DFT results

Se-site-doped 2H-WSe₂ (P63/mmc) with an atomic ratio C/(Se + C) of 2.08% (6.7×10²⁰ cm⁻³), non-SOC calculation, bulk layered phase, ordered array of charge-neutral dopants, undoped lattice constants from r2SCAN+rVV10 | r²SCAN on r²SCAN+rVV10 geometries (remark: not checked against measurements) | doping-induced conduction band edge shift (aligned at the host cores) 0.079 eV | spectral weight retained by the conduction band edge 88 % | carbon character of the conduction band edge 0.3 %
cubic BN (F-43m) doped with Zn on 3.12% of the B sites (2.7×10²¹ cm⁻³), periodic charge-neutral doping, pristine r2SCAN lattice constants, SOC not included | LAK on r²SCAN geometries (remark: not checked against measurements; its carriers are neither clearly free nor bound) | doping-induced conduction band edge shift (aligned at the host cores) 0.095 eV | spectral weight retained by the conduction band edge 96 % | zinc character of the conduction band edge 4.3 % | CBM spin splitting (minority − majority) 0.005 eV
P63mc GaN containing 1.2×10²¹ cm⁻³ of Hg_Ga substitutional defects (2.78% of Ga sites), periodic charge-neutral doping, pristine r2SCAN lattice constants, SOC not included | HSE06 on r²SCAN geometries (remark: not checked against measurements) | doping-induced conduction band edge shift (aligned at the host cores) -0.038 eV | spectral weight retained by the conduction band edge 99 % | mercury character of the conduction band edge 2.5 % | CBM spin splitting (minority − majority) 0.028 eV
Si (Fd-3m) with Cd on 0.781% of the Si sites (3.9×10²⁰ cm⁻³), periodic array of neutral dopants, at the undoped r2SCAN lattice, no spin-orbit coupling | TASK on r²SCAN geometries (remark: not checked against measurements; its carriers are neither clearly free nor bound) | doping-induced conduction band edge shift (aligned at the host cores) 0.036 eV | spectral weight retained by the conduction band edge 98 % | cadmium character of the conduction band edge 0.6 % | CBM spin splitting (minority − majority) 0.010 eV
2H-MoTe2 (P63/mmc) with P on 1% of the Te sites (2.6×10²⁰ cm⁻³), bulk layered crystal, periodic array of neutral dopants, at the undoped r2SCAN+rVV10 lattice, no spin-orbit coupling | TASK on r²SCAN+rVV10 geometries (remark: not checked against measurements) | doping-induced conduction band edge shift (aligned at the host cores) 0.015 eV | spectral weight retained by the conduction band edge 98 % | phosphorus character of the conduction band edge 0.1 % | CBM spin splitting (minority − majority) 0.010 eV
gallium-doped diamond (Fd-3m, 3.12% of C sites substituted, 5.5×10²¹ cm⁻³), periodic charge-neutral doping, pristine r2SCAN lattice constants, SOC not included | r2SCAN meta-GGA (remark: not checked against measurements; its carriers are neither clearly free nor bound) | doping-induced conduction band edge shift (aligned at the host cores) 0.231 eV | spectral weight retained by the conduction band edge 88 % | gallium character of the conduction band edge 5.9 %
R3m γ-InSe with 3.12% N_Se (N concentration 5.3×10²⁰ cm⁻³), bulk layered crystal, neutral dopants (q = 0) in a periodic array, site coordinated by 3 In in the higher-z half of its layer, cell vectors fixed at the undoped r2SCAN+rVV10 lattice, site symmetry 3m, no spin-orbit interaction | TASK on r²SCAN+rVV10 geometries (remark: not checked against measurements; another form is close in energy, and other methods may prefer it; its carriers are neither clearly free nor bound) | doping-induced conduction band edge shift (aligned at the host cores) -0.061 eV | spectral weight retained by the conduction band edge 96 % | nitrogen character of the conduction band edge 1.7 % | CBM spin splitting (minority − majority) 0.020 eV
P63mc GaN containing 2.7×10²¹ cm⁻³ of Sb_N substitutional defects (6.25% of N sites), periodic charge-neutral doping, pristine r2SCAN lattice constants, SOC not included | LAK on r²SCAN geometries (remark: not checked against measurements) | doping-induced conduction band edge shift (aligned at the host cores) -0.103 eV | spectral weight retained by the conduction band edge 77 % | antimony character of the conduction band edge 0.8 %